Crystal; Symmetry; Theory; Result
La4Te2Br3; P-3m1; optB86b-vdW; E_exf 16.3 meV/Å^2
Si2Te; P-1; r²SCAN+U+rVV10; "E_exf 23.9 meV/Å^2; exfoliation energy E_exf (dispersion term omitted) 8.39 meV/Å^2"
příbramite (CuSbSe2); Pnma; r²SCAN+rVV10; "E_exf 45.1 meV/Å^2; exfoliation energy E_exf (dispersion term omitted) 26.1 meV/Å^2"
GeSeS; P21/c; r²SCAN+rVV10; E_exf 15.7 meV/Å^2
titanium selenide TiSe5; Cmcm; r²SCAN+rVV10; E_exf 17.7 meV/Å^2
palladium telluride PdTe2; P-3m1; r²SCAN+rVV10; E_exf 39.21 meV/Å^2
CoO6TeW; P21212; r²SCAN+U+rVV10; "E_exf 37.3 meV/Å^2; exfoliation energy E_exf (dispersion term omitted) 17.22 meV/Å^2"
AsInSe; Pnma; r²SCAN+rVV10; E_exf 21.6 meV/Å^2
GdB; Cmcm; r²SCAN+rVV10; "E_exf 114.9 meV/Å^2; exfoliation energy E_exf (dispersion term omitted) 98.01 meV/Å^2"
InVTe2O8; P21/c; r²SCAN+U+rVV10; E_exf 34.4 meV/Å^2
bismuth tin selenide Bi2SnSe4; R-3m; r²SCAN+rVV10; E_exf 18.8 meV/Å^2
AsSe4Te; C2/m; r²SCAN+D4; "E_exf 19.3 meV/Å^2; exfoliation energy E_exf (dispersion term omitted) 6.91 meV/Å^2"
SSeTa; P3m1; r²SCAN+rVV10; E_exf 23.8 meV/Å^2
nickel telluride NiTe; P4/nmm; r²SCAN+rVV10; "E_exf 34.6 meV/Å^2; exfoliation energy E_exf (dispersion term omitted) 17.0 meV/Å^2"
I2Sc2Te; R-3m; r²SCAN+D4; E_exf 11.28 meV/Å^2
2H-Se2W; -; vdW-DF-cx; "E_exf 24.2 meV/Å^2; monolayer ionization potential 5.22 eV; net magnetic moment per unit area of a freestanding monolayer 0 μB per nm²; computed monolayer E_g,dir − E_g 0.02 eV; computed ΔE_g (free-standing 1L − bulk) 0.73 eV"
CrFO; Pmmn; r²SCAN+rVV10; E_exf 26.2 meV/Å^2
palladium sulfide Pd2S3; Pmmn; optB86b-vdW; E_exf 22.0 meV/Å^2
niobium selenide NbSe3; P21/m; r²SCAN+rVV10; "E_exf 26.93 meV/Å^2; exfoliation energy E_exf (dispersion term omitted) 7.4 meV/Å^2"
Br2Gd2N; P-3m1; r²SCAN+rVV10; "E_exf 16.2 meV/Å^2; exfoliation energy E_exf (dispersion term omitted) 2.41 meV/Å^2"
manganese tin iodide MnSnI4; C2/m; r²SCAN+U; E_exf 2.7 meV/Å^2
PS2SeZn; C2/m; r²SCAN+D4; E_exf 14.7 meV/Å^2
InSbSe; Pm; r²SCAN+rVV10; "E_exf 15.9 meV/Å^2; monolayer ionization potential 5.703 eV; net magnetic moment per unit area of a freestanding monolayer 0 μB per nm²; computed monolayer E_g,dir − E_g 0.22 eV; computed ΔE_g (free-standing 1L − bulk) 0.70 eV"
ilmenite O3SnTi; -; r²SCAN+U+rVV10; E_exf 15.71 meV/Å^2
α-GeTe; -; r²SCAN+D4; "E_exf 21.7 meV/Å^2; exfoliation energy E_exf (dispersion term omitted) 11.1 meV/Å^2"
Hf3Te2; I4/mmm; vdW-DF3-opt2; E_exf 29.8 meV/Å^2
MnMoO6Te; P21212; r²SCAN+U+rVV10; E_exf 33.9 meV/Å^2
monoclinic As2Se3; -; r²SCAN+D4; "E_exf 17.6 meV/Å^2; monolayer ionization potential 5.699 eV; net magnetic moment per unit area of a freestanding monolayer 0 μB per nm²; computed monolayer E_g,dir − E_g 0.19 eV; computed ΔE_g (free-standing 1L − bulk) 0.51 eV"
zirconium telluride ZrTe5; Cmcm; r²SCAN+rVV10; "E_exf 16.7 meV/Å^2; exfoliation energy E_exf (dispersion term omitted) 3.62 meV/Å^2"
Bi2OS2; P4/nmm; r²SCAN+D4; "E_exf 33.6 meV/Å^2; exfoliation energy E_exf (dispersion term omitted) 19.4 meV/Å^2"
NiIrCl6; C2; r²SCAN+rVV10; E_exf 16.1 meV/Å^2
orthorhombic As2Si; -; r²SCAN+D4; E_exf 17.3 meV/Å^2